First-principles data

## amorphous InGaZnO4 surface at a coverage of 6.9 OH per nm², surface Zn atom (bonded to 4 O; 1.8 Å below the surface's top heavy atom; one of 2 alike)
HSE06 ΔSCF on r2SCAN+rVV10 geometries results
remark: its lab check passed, but had no case like this; one small patch, and a learned potential made the glass; the surface is metastable, as it has a lower form; its calibration, in a metal, may not carry over
core-level Zn 2p3/2 binding energy (from the vacuum level, calibrated to one measured line): 1026.38 eV

## NH3 adsorbed on Cu(111), 0.9 nm² cell
harmonic free energies on r2SCAN+rVV10//rev-vdW-DF2 results
remark: rough, and ignores reactions
equilibrium coverage (200 °C, under 10 Pa of NH3): 0.0 per nm²
equilibrium coverage (300 °C, under 10 Pa of NH3): 0.0 per nm²
equilibrium coverage (400 °C, under 10 Pa of NH3): 0.0 per nm²

## H-capped silicon (100)-(2×1) surface, one H on each atom of the dimers, reaction Mo(PhEt)2 → Mo(PhEt)* + PhEt (with further changes of bonds; Mo(PhEt)2 = bis(ethylbenzene)molybdenum), 1.18 nm² cell
rev-vdW-DF2//r2SCAN+rVV10 results
remark: r2SCAN+rVV10 missed its lab check on barriers; a lower path may exist; an electron probably moves on adsorption; crowded by its periodic images; from a constrained structure, not a true saddle
activation barrier (from the adsorbed state): 2.12 eV

## Ti-doped polar orthorhombic ZrO2 (Pca2₁) with Ti on 6.25% of cation sites, clamped to the polar phase's (111) plane at 0% biaxial strain, in its own lowest orientation, one quasi-random Zr30Ti2O64 cell
GGA-PBEsol results
remark: not checked against measurements
energy relative to the polar Pca21 film: 0.0 meV per formula unit

## C on O's site in a stack of amorphous SiO2 between Ru(0001) electrodes with 1.1 more O per nm², 1.1 Å from the electrode's outer plane at interface 1, at a site bonded to 1 Ru + 1 Si, 10.5×10¹³ per cm²
r²SCAN results
remark: one site in one model; the defect moves or rebonds away from this site; only its sign was checked against measurements
shift of the electron barrier (positive if the effective work function rises): -0.12 eV

## β-phase Si3N4 (0001) surface with areal densities of 6.0 NH2/nm² and 6.0 NH/nm², band of the antisymmetric deformation of CH3 bonded to N (4 modes per cell) at the reacting site after the step N-H* + SiMe2(NMe2)2 → N-SiMe2(NMe2)* + HNMe2, 1.5 nm² cell
r2SCAN+rVV10 results
remark: such values missed their lab check in r2SCAN+rVV10; the product may have lower forms
harmonic wavenumber (intensity-weighted mean): 1487 cm-1
harmonic wavenumber with D in place of H: 1069 cm-1

## interstitial hydrogen in amorphous indium gallium zinc oxide (In:Ga:Zn = 1:4:1), 32 sampled sites that can trap electrons, Fermi level at the conduction band minimum
HSE06 results
remark: a learned potential made the glass
share of sites whose stable charge is +1: 94 %
share of sites whose stable charge is -1: 6 %

## pseudomorphic Pt film on Nb(100)
RPBE results
remark: the same calculation in r2SCAN+rVV10 missed its lab check on wetting
energy per atom to add monolayer 1 from the unstrained bulk metal (negative if it wets): -1.61 eV
energy per atom to add monolayer 2 from the unstrained bulk metal: -0.05 eV
energy per atom to add monolayer 3 from the unstrained bulk metal: 0.31 eV
change in surface energy from the first monolayer, against the bulk metal: -2.33 J/m²
binding energy per atom of the first monolayer against free atoms (positive if bound): 6.44 eV
energy per atom to bury the first monolayer under the substrate's top layer: 0.94 eV

## electron-impact ion-pair formation from gas-phase TaF2 giving TaF⁺ and F⁻
CCSD(T)//ωB97X-D3(BJ) results
remark: not checked against measurements; a ground state's spin is unsure
thermochemical threshold energy at 0 K: 10.83 eV

## copper dialuminide (I4/mcm), one B atom captured by the Cu monovacancy, B next to 2 Cu and 8 Al
RPBE on rescaled r2SCAN geometries results
remark: not checked against measurements
binding energy of interstitial B to the vacancy (positive if they attract, without zero-point energy): 0.45 eV
binding energy of interstitial B to the vacancy (positive if they attract, with zero-point energy from r2SCAN): 0.49 eV

## HBr + Ga(OH)2(SbH2)(H2O) → GaBr(OH)2(H2O) + SbH3 (in water), undissociated molecules at 1 mol/L in pure water, no explicit solvent
PBE0-D3(BJ)/SMD//B3LYP-D4 results
remark: checked against only a few measurements
Gibbs energy of reaction at 25 °C: -66.6 kJ/mol

## an isolated pair of neutral He and Te atoms, lowest electronic state found, relative to the separate atoms
scalar-relativistic LDA results
remark: not checked against measurements
interaction energy (0.35 Å apart): 622.6 eV
interaction energy (0.4 Å apart): 443.3 eV
interaction energy (0.45 Å apart): 325.6 eV
interaction energy (0.5 Å apart): 245.8 eV
interaction energy (0.6 Å apart): 147.6 eV
interaction energy (0.7 Å apart): 91.05 eV

## product complex of the gas-phase reaction Hf(N(CH3)2)3Cp + cyclo[NHSiH2NHSiH2] → Hf(cyclo[NSiH2NHSiH2])(N(CH3)2)2Cp + HN(CH3)2, singlet; second reactant: a molecular model of a silazane ring of two Si; surface modeled: silicon nitride
PBE0-D3(BJ)//ωB97X-D3(BJ) results
remark: not checked against measurements; a structure keeps a stray imaginary mode
enthalpy at 298 K relative to the separated reactants: -77.9 kJ/mol

## aqueous cleavage of the Ti-N bond of Ti(OH)3-NH2 (a cluster model of the oxidised surface of a nitride of Ti) by HO2⁻ (keeping its O-O bond), 3 further explicit waters, etchant at 1 mol/L, a path on which the metal first binds the new group
ωB97M-V/C-PCM//B3LYP-D4 results
remark: this method missed its lab check; the change with temperature is unreliable; the metal has fewer neighbors than in many solids, so may react far more easily than its film; the metal may hold too few waters; ωB97M-V's barriers on metals are below measured ones
log10 of the Eyring rate per bond in s⁻¹ (80 °C, 1 mol/L of etchant): 5.3

## ligand-exchange pathway from Rh(CH2CHCH2)(CO)2 + Al(CH3)3 to Rh(CH3)(CO)2 + Al(CH2CHCH2)(CH3)2 in the gas phase
transition-state theory with Eckart tunneling on PW6B95-D3(BJ)//ωB97X-D3(BJ) results
remark: not checked against measurements; in ωB97M-V at 300 °C it's limited by the products' separation, so only an upper bound
log10 of the rate constant in cm³ molecule⁻¹ s⁻¹ (100 °C, high-pressure limit): -29.1
log10 of the rate constant in cm³ molecule⁻¹ s⁻¹ (200 °C, high-pressure limit): -24.6
log10 of the rate constant in cm³ molecule⁻¹ s⁻¹ (300 °C, high-pressure limit): -21.6
log10 of the rate constant in cm³ molecule⁻¹ s⁻¹ (400 °C, high-pressure limit): -19.5

## bare AlN(10-10), etch step SF4(g) → 2 F (each on 1 Al) + SF2 (on 1 N) (SF4 breaking its S-F bond), 0.93 nm² cell
r2SCAN+rVV10 results
highest occupied level of the slab (before the step, relative to vacuum): -5.84 eV
lowest unoccupied level of the slab (before the step, relative to vacuum): -2.73 eV
change in the cell's outward dipole (with the products adsorbed, from the surface before the step): -0.45 e Å

## bcc barium, r2SCAN structure
GGA-PBEsol results
remark: the structure isn't fully relaxed
product ρλ of resistivity and mean free path (constant mean free path): 27.2 ×10⁻¹⁶ Ω m²

## CoCp2 adsorbed on hydroxylated monoclinic ZrO2(-111), with 4.5 bridging OH per nm², coverage 0.75 per nm², intact
rev-vdW-DF2//r2SCAN+rVV10 results
remark: not checked against measurements
adsorption energy (negative if bound): -0.78 eV

## Mg3Au (P63/mmc), r2SCAN structure
LAK results
product ρλ of resistivity and mean free path (constant mean free path, along a): 13.0 ×10⁻¹⁶ Ω m²
product ρλ of resistivity and mean free path (constant mean free path, along c): 19.4 ×10⁻¹⁶ Ω m²
product ρλ of resistivity and mean free path (constant mean free path, from the conductivity's mean over directions): 14.6 ×10⁻¹⁶ Ω m²

## Cu adatom on Al/Cu-terminated D513 Cu2Al3(11-20), ideal cut
r2SCAN + transition-state theory with r2SCAN vibrations results
remark: this method missed its lab check on pure metals' adatoms; this ideal face wouldn't be stable in equilibrium; the path runs obliquely to this direction
log10 of the defect's own diffusion coefficient in cm²/s at 300 °C (across [001]): -16.4

## clean TiN(100) surface, reaction [C4H9S]* + MoOF4 → F* + [C4H9S]MoOF3* at a full inhibitor layer of butanethiol (bound by BuSH → C4H9S* + ½ H2; 5.6 per nm²), 1.78 nm² cell
r2SCAN+rVV10 results
remark: not checked against measurements; in the adsorbed product the ligand only bridges to the surface; other bonds change too; the reference layer relaxed to a lower form
reaction energy (from the separated reactants to the adsorbed products): -1.72 eV

## monoclinic (P21/c) Hf0.5Zr0.5O2 with C on 3.12% of the cation sites, stress-free, one quasi-random Zr16Hf15CO64 cell
r2SCAN+rVV10 results
monoclinic angle: 99.3 degrees
volume per cation site: 34.78 Å³

## a-InGaZnO (In:Ga:Zn = 10:1:1), O atom (bonded to 3 In and 1 Ga; 3.52 Å from the defect) at interstitial H (charge -1; as H on metal; nearest metals In at 1.8 Å, In at 2.1 Å, In at 2.8 Å, In at 2.8 Å and In at 2.8 Å)
LAK on r2SCAN geometries results
remark: such values missed their lab check; a learned potential made the glass; usually not the lowest form at this charge
quadrupole coupling C_Q of ¹⁷O: -2.70 MHz

## gaseous IrHCl, name: chlorohydridoiridium
ωB97X-D3(BJ) results
Hirshfeld charge on the Ir atom: 0.22 e
Hirshfeld charge on the H atom: -0.02 e
Hirshfeld charge on the Cl atom: -0.20 e
Hirshfeld spin population on the Ir atom: 1.00
Hirshfeld spin population on the H atom: 0.00
Hirshfeld spin population on the Cl atom: 0.00

## wurtzite InN (P63mc), interstitial Ta
DD-RSH-CAM results
remark: a lower state may be missing; a further charge may be stable; the guest may have taken a host atom's site; this method missed its lab check
highest stable charge: 5 e

## La-substituted polar orthorhombic HfO2 with La on 12.5% of cation sites and 3.12% of the O sites vacant to compensate it, (001) film at -2% biaxial strain, one quasi-random Hf28La4O62 cell
GGA-PBEsol results
remark: not checked against measurements; the polar phase is strongly distorted
mean static permittivity (at fixed strain): 26.1
static permittivity normal to the film (at fixed strain): 28.7
mean optical permittivity: 5.10
static permittivity along the long axis a (at fixed strain): 22.6
static permittivity along b (at fixed strain): 27.0
static permittivity along the polar axis c (at fixed strain): 28.7

## gas-phase reaction BH2(OSiMe3) → BH2 + OSiMe3
PBE0-D3(BJ) results
B-O distance to the leaving ligand in the reactant: 1.339 Å
total Wiberg-Mayer bond order to the leaving ligand: 1.29
relaxed force constant of the bond that breaks: 698 N/m
Bader charge on the leaving ligand in the reactant: -0.77 e
electronic dissociation energy to unrelaxed fragments: 644 kJ/mol

## hydroxylated (111)-oriented MgO slab with 13.1 bridged OH groups per nm², surface Mg atom (bonded to 5 O, and to F of the adsorbate; 1.1 Å below the adsorbate-free surface's top heavy atom; one of 3 alike) beside reacted HF (split into F (on Mg) and H2O (with OH from the slab, with no bond to the surface)), coverage 1.09 per nm²
HSE06 ΔSCF on r2SCAN+rVV10 geometries results
remark: its lab check passed, but had no case like this; other products may be lower
core-level Mg 2p3/2 binding-energy shift (relative to the substrate's own line): 0.31 eV

## hexagonal gallium nitride, O(N)-V(N) pair, charge 0, atom: O with 4 Ga at 1.93 to 2.20 Å, part of the defect
r²SCAN results
Bader charge of O (ground state): -1.33 e

## OSG (SiCOH) with a Si-CH2-Si to Si-O-Si ratio of 1:3 (Si32C16O48H32 cell), reaction Si-O + HCl → Si-Cl + H-O of one molecule with one Si-O bond, at one 1.63 Å bond picked for a low product, with the attacked Si bonded to 3 O and 1 C, and the leaving O to 2 Si at an angle of 148° to the bond, in the product
r2SCAN+rVV10 results
remark: the glass is a bond-switching model
Bader charge of the attacked Si: 3.06 e
Bader charge of the leaving O: -1.49 e
Bader charge of the molecule's Cl: -0.76 e
Bader charge of the transferred H: 0.67 e

## methylated amorphous SiO2 as a model for SiOCH, with 2.8 Si–CH3 nm⁻² and 1.4 OH nm⁻², reaction Ru(acac)2(CO)2 → Ru(acac)2(CO)* + CO (Ru(acac)2(CO)2 = bis(acetylacetonato)dicarbonylruthenium), 1.45 nm² cell
HSE06-D3(BJ)//r2SCAN+rVV10 results
remark: not checked against measurements; one patch of a glass that a learned potential made; the slab may have a lower form
reaction energy (from the separated reactants to the adsorbed products): 0.20 eV
reaction energy (from the separated reactants to the separated products): 0.45 eV
desorption energy of the gaseous product: 0.25 eV

## a-HfO2 with a surface OH coverage of 6.7 per nm², reaction Hf(NMe2)4 → HfC8H24N4(H)* (in which the surface's O-H bond parts, with what it took from the surface in brackets; Hf(NMe2)4 = tetrakis(dimethylamido)hafnium) at a full inhibitor layer of aniline (bound by aniline + OH* → C6H6N* + H2O; 4.2 per nm²), 1.19 nm² cell, gas at 10 Pa
transition-state theory on HSE06-D3(BJ)//r2SCAN+rVV10 results
remark: not checked against measurements; a product has no bond to the surface, and might desorb; one patch of a glass that a learned potential made; the product can fall back, so it assumes a further step that takes 1 s; with estimated vibrations
log10 of the net rate per site in s⁻¹, ignoring competing reactions (150 °C): -17.6
log10 of the net rate per site in s⁻¹, ignoring competing reactions (250 °C): -18.2
log10 of the net rate per site in s⁻¹, ignoring competing reactions (350 °C): -18.6